Calculations on the 2H polytype of WSe2 (P63/mmc) with titanium replacing 12.5% of the tungsten (2.0×10²¹ dopant atoms per cm³) (bulk layered material, ordered neutral dopants, lattice constants fixed at pristine r2SCAN+rVV10 values, SOC neglected) with TASK on r²SCAN+rVV10 geometries (remark: not checked against measurements; its carriers are neither clearly free nor bound; the valence band edge is ill-defined) yield a shift of the lowest VBM sublevel (doped − undoped) of -0.590 eV, a share of the valence-band-edge spectral weight in the lowest split level of 17 %, a doping shift ΔEv of the second-lowest-energy component of the split VB edge of 0.408 eV and a share of the valence-band-edge spectral weight in the second-lowest split level of 80 %. Calculations on an F atom (bonded to Ti of the surface; F-surface Ti 1.95 Å) of reacted NF3 (split into NO (with O from the slab, with no bond to the surface) and 3 × F (on Ti)) on clean anatase TiO2(101) (coverage 0.86 × 10¹⁴ cm⁻²) with HSE06 ΔSCF on r²SCAN+rVV10 geometries (remark: its lab check passed, but had no case like this; other products may be lower; less sure, as electrons probably drifted into a level that the hole pulls down) yield a F 1s binding energy (referenced to the vacuum level of the adsorbate-free surface, calibrated to one measured line) of 689.83 eV. Calculations on a regular Si-O bond near the interface of SiO2 on Si0.5Ge0.5(001) strained to Si (0.8 Å into the amorphous SiO2 from interface 1, total charge 0, reaction: among the atoms of Si-O + H2O, a step that breaks O-H and forms Si-O, Si-O and O-H) with HISS (remark: one path at one site in one model; not checked against measurements) yield an energy of the final state relative to the initial state of 1.46 eV. Calculations on an O atom (neighbours Zn at 1.94 Å (which has 4 O), Zn at 2.13 Å (4 O), In at 2.14 Å (6 O), In at 2.22 Å (3 O); 2.91 Å from the defect) at an O vacancy with one H 2.6 Å away (charge -1; as H on metal; the missing O was bonded to 2 In and 1 Zn; the metals nearest to the vacant site are In at 1.5 Å, In at 1.9 Å, Zn at 3.3 Å, Zn at 3.4 Å and Zn at 3.5 Å) in amorphous InGaZnO4 of low density (5.53 g/cm³) with LAK ΔSCF on r²SCAN geometries (remark: not checked against measurements; a learned potential made the glass; the structure isn't a minimum in HSE06; metals trap two of the electrons, and in HSE06 such forms are almost never as stable as charge +1; without the cell's charged background, about 0.2 eV higher per unit of positive charge) yield an O 1s chemical shift in binding energy, referenced to the average of all O sites in the defect-free film of -0.06 eV. With ωB97M-V//ωB97X-D3(BJ), we obtain for the gas-phase proton-transfer reaction RuClF4 + HCl → RuCl2F3 + HF an Eckart κ(T) for the highest transition state at T = 100 °C of 1, an Eckart κ(T) for the highest transition state at T = 200 °C of 1, an Eckart κ(T) for the highest transition state at T = 300 °C of 1 and an Eckart κ(T) for the highest transition state at T = 400 °C of 1. With r²SCAN molecular dynamics, we obtain for one impact of a neutral 50 eV Ar atom on α-quartz SiO2(0001) (9.7 geminal silanols per nm²) with 9.7 OH per nm² replaced by F (perpendicular incidence, path 1.19 Å from F lying 1.3 Å above the top and 1.39 Å from Si lying at the top itself, slab temperature 0 K, depths referenced to the highest host atom, positive downward) (remark: one trajectory, not a mean) a depth z of the projectile 28.3 fs into the simulation of -0.54 angstrom, a depth z of the projectile 34.3 fs into the simulation of 0.02 angstrom, a depth z of the projectile 39 fs into the simulation of 0.32 angstrom, a depth z of the projectile 81.8 fs into the simulation of 0.31 angstrom, a depth z of the projectile 204.6 fs into the simulation of 0.63 angstrom and a depth z of the projectile 322.2 fs into the simulation of -1.48 angstrom. Calculations on SiH4* → SiH3* + H* over Si-terminated tetragonal WSi2(112) in the presence of 4.0 N(CH3)2 per nm² (slab cell with a surface area of 1.24 nm²) with RPBE//rev-vdW-DF2 (remark: the reactant is unbound in this method, so this means little) yield a reaction barrier measured from the adsorbed reactant of 1.33 eV. Calculations on La_Hf in an amorphous HfO2/amorphous SiO2 stack between TiN(001) electrodes with 1.7 excess O per nm² (8.7 Å from the electrode's outer plane at interface 1 (with the amorphous HfO2) and 3.5 Å from the boundary between the oxides, in the amorphous HfO2, at a site bonded to 7 O, 8.6×10¹³ per cm²) with HSE06 (remark: one site in one model) yield a charge state adopted at the electrode's Fermi energy of -1 e, a number of electrons transferred from the defect to the electrode (Bader) of -0.43, a closest-neighbor bond length of the La atom, to O of 2.290 angstrom and a Bader charge of the La atom of 2.16 e. Calculations on an O atom (bonded to 1 Ga and 2 Zn; 2.96 Å from the defect) at an O vacancy (charge 0; the missing O was bonded to 1 Ga and 3 Zn; nearest metals Zn at 1.7 Å, Zn at 1.7 Å, Zn at 1.9 Å, Ga at 2.1 Å and Ga at 3.3 Å) in amorphous oxide with a metal composition of In:Ga:Zn = 1:3:6 with HSE06 on r²SCAN geometries (remark: such values missed their lab check; a learned potential made the glass) yield a ¹⁷O quadrupolar coupling constant C_Q of 5.42 MHz. Calculations on the reaction O-H* + Si2Cl6 → O-Si(SiCl3)Cl2* + HCl (first ligand exchange; SiCl3 = trichlorosilyl) on GaN(0001), with OH on three in four of the top Ga atoms and H2O on the rest (1.05 nm² cell) with r²SCAN+rVV10 (remark: a more strongly bound state lies off this path; other bonds change too; the polar slab has an unscreened field) yield a ΔZPE‡ (transition state minus adsorbed state) of -0.07 eV and a zero-point energy correction to the adsorption energy before reaction of 0.08 eV. With optB88-vdW//rev-vdW-DF2, we obtain for the reaction Ni(CH2CHCH2)(Cp)* → Ni(cyclo[CCHCHCHCH])(CH2CHCH2)* + H* on Ni-terminated δ-Ni2Si(100) (axes b < a < c) precovered with 2.9 N(CH3)2 per nm² (slab cell with a surface area of 1.05 nm²) (remark: the same calculation in rev-vdW-DF2 missed its lab check on clean surfaces' barriers; the layer rearranges into a higher form than its reference, and a lower one may exist) a transition-state energy referenced to the vapour-phase reactant of -0.32 eV. With RPBE on rescaled r²SCAN geometries, we obtain for one argon atom introduced into the amorphous Ti37Al27C36 structure (in one cell, at the most stable site, with nearby atoms Ti 2.67, C 2.85, Al 2.89, Ti 2.89, Ti 3.12 Å away, without zero-point energy) (remark: not checked against measurements; the glass itself settled at a site, which makes this unsure; a most stable site has a host atom moved to another place, and a lower one may have been missed; a learned potential made the glass) a dissolution energy at the most stable site per atom, from Ar gas of 3.71 eV. With rev-vdW-DF2//r²SCAN+rVV10, we obtain for 4H-SiC(000-1) with one H on each top C atom, after adsorbing 6.1 HF per nm² (0.98 nm² slab cell) (remark: a rebuilt layer, which a real surface needn't reach; on the hexagonally stacked one of this polytype's two terraces; r2SCAN+rVV10 missed its lab check on level shifts) an E_vac(modified) − E_vac(unmodified), each relative to the potential deep in the slab of 1.42 eV. With r2SCAN, we obtain for a freestanding 1.82 nm thick membrane with (111) surface orientation, made of Nb in Im-3m, cubic (decomposed using atomic-sphere projections, conduction along [10-1] at 300 K, film of 19 atomic planes) (remark: magnetic here, unlike the bulk, perhaps spuriously; functionals differ widely on its moments) a relative contribution of atomic layer 7 from the top to the ballistic conductance of 6.3 %, a relative contribution of atomic layer 8 from the top to the ballistic conductance of 6.3 %, a relative contribution of atomic layer 9 from the top to the ballistic conductance of 6.7 % and a relative contribution of atomic layer 10 from the top to the ballistic conductance of 6.6 %. With r2SCAN, we obtain for an O atom (bonded to 1 In and 3 Zn; 2.88 Å from the defect) at an O vacancy holding one H (charge -1; as H on metal; the missing O was bonded to 2 In and 2 Zn; nearest metals Zn at 1.8 Å, In at 2.3 Å, In at 2.4 Å, Zn at 2.7 Å and Zn at 3.6 Å) in amorphous In-Zn-O with In:Zn = 1:5 (remark: not checked against measurements; a learned potential made the glass; it may ionize in a larger cell; metals trap two of the electrons, and in HSE06 such forms are almost never as stable as charge +1; without the cell's charged background, about 0.2 eV higher per unit of positive charge; with the core hole its sign may differ) an initial-state O 1s core-level shift (CLS) from the mean O binding energy in the defect-free film of 0.00 eV and an initial-state O 1s core-level binding energy shift relative to the same atom in the defect-free structure of 0.22 eV. Calculations on the gas-phase reaction cyclo[CH2CH2CHCHCHCHCHCH] → cyclo[CH2CHCHCHCHCHCHCH] + H with CCSD(T)//PBE0-D3(BJ) yield a molar enthalpy of reaction at 298 K of 248.2 kJ mol⁻¹. Calculations on an excess Zn atom in non-crystalline Ta4N (initial guess: largest voids, structure relaxed, mean across sites) with PBEsol on r²SCAN geometries (remark: not checked against measurements; a learned potential made the glass) yield an E_sol (ref. bulk Zn) of -0.22 eV. With r²SCAN + T-matrix and Boltzmann transport, we obtain for the Ce_Al defect in w-AlN (zero charge, 1 unpaired e⁻, directional avg.) (remark: this method missed its lab check; leaves out scattering by the defect's spin or reorientation) a phononic thermal conductivity at 300 K with 1 × 10¹⁷ defects per cubic centimeter of 340 W m⁻¹ K⁻¹, a lattice thermal conductivity at 300 K for a defect concentration of 1 × 10¹⁸ cm⁻³ of 318 W m⁻¹ K⁻¹, a κL at 300 K with 1 × 10¹⁹ defects/cm³ of 244 W m⁻¹ K⁻¹, a phonon thermal conductivity at 300 K and a defect density of 1 × 10²⁰ cm⁻³ of 110 W m⁻¹ K⁻¹ and a κph (T = 300 K, n_def = 1 × 10²¹ cm⁻³) of 29.2 W m⁻¹ K⁻¹. With rev-vdW-DF2, we obtain for conversion of the ring species cyclo[CH2CH2CH2CHCH]* to cyclo[CH2CH2CHCHCH]* with release of H* onto Hf/N-terminated HfN(100) (remark: this method missed its lab check) a reaction barrier measured from the adsorbed reactant of 0.81 eV and a transition-state energy referenced to the vapour-phase reactant of -0.30 eV. Calculations on C on O's site next to a vacancy of O in β-Ga2O3 in C2/m (on the O site with 4 Ga neighbours at a mean 2.01 Å and the O site with 3 Ga neighbours at a mean 1.87 Å, net spin 1 μB at charge +3 and 0 μB at charge +2) with DD-r²SCAN + one-dimensional multiphonon theory with HSE06 coupling (remark: one charge is never the lowest (negative U); the pair isn't bound at some charges; other routes probably dominate; depends on where the coupling is taken; such values missed their lab check badly, and real capture can be far faster) yield a direct multiphonon electron capture cross-section at 300 K, charge state +3 of 8.7e-24 cm². Calculations on an O atom (bonded to 1 In and 2 Ga; 3.07 Å from the defect) at interstitial H (charge -1; as a hydroxyl; nearest metals Zn at 2.4 Å, Ga at 2.5 Å, In at 2.6 Å, Zn at 2.7 Å and Zn at 2.7 Å) in amorphous oxide with a metal composition of In:Ga:Zn = 1:4:1 with r2SCAN (remark: not checked against measurements; a learned potential made the glass; it may ionize in a larger cell; metals trap two of the electrons, and in HSE06 such forms are almost never as stable as charge +1; without the cell's charged background, about 0.2 eV higher per unit of positive charge; with the core hole its sign may differ) yield an initial-state O 1s core-level shift (CLS) from the mean O binding energy in the defect-free film of 0.26 eV and an initial-state O 1s core-level binding energy shift relative to the same atom in the defect-free structure of 0.11 eV. With HSE06, we obtain for the O_C–Mg_C pair in C in Fd-3m, cubic (charge -1, spin 1/2, about Cs symmetry, nucleus: C with 4 C at 1.48 to 1.55 Å, 1.48 Å from the atom with the most spin, mean of 2 alike) a ¹³C hyperfine tensor eigenvalue with the smallest absolute value of -24.4 MHz, a principal ¹³C hyperfine coupling constant of intermediate magnitude of -27.4 MHz, an A(¹³C) principal value (largest in magnitude) of -29.1 MHz and a core contribution to A_iso(¹³C) of 2.91 MHz. With r2SCAN, we obtain for an H atom (neighbours Ga at 1.63 Å (which has 4 O), Zn at 1.66 Å (3 O); nearest O at 2.37 and 2.52 Å; H at 2.03 Å) at an O vacancy holding two H (charge 0; as two H on metals; the missing O was bonded to 2 Ga and 2 Zn; nearest metals Zn at 1.9 Å, Ga at 2.0 Å, Ga at 2.1 Å, Zn at 2.4 Å and Zn at 3.4 Å) in amorphous oxide with a metal composition of In:Ga:Zn = 1:3:2 (remark: such values missed their lab check, which had only other elements; a learned potential made the glass) a C_Q(²H) of 0.074 MHz and a ηQ of 0.47. With PBEsol on HSE06 geometries, we obtain for Zr on Y's site next to Zr on Y's site in cubic Y2O3 in Ia-3 (charge -1, spin 1/2, on the Y site with 6 O at a mean 2.28 Å and the Y site with 6 O at a mean 2.28 Å, about C1 symmetry, nucleus: O with 4 Y at 2.24 to 2.34 Å, 4.05 Å from the atom with the most spin) a ¹⁷O hyperfine coupling (Axx + Ayy + Azz)/3 of -8.84 MHz, a ¹⁷O anisotropic hfi parameter (A∥ − a)/2 of -2.12 MHz, a nuclear quadrupole coupling constant of ¹⁷O of -0.79 MHz and a Voronoi spin population of the atom of 0.042 electrons.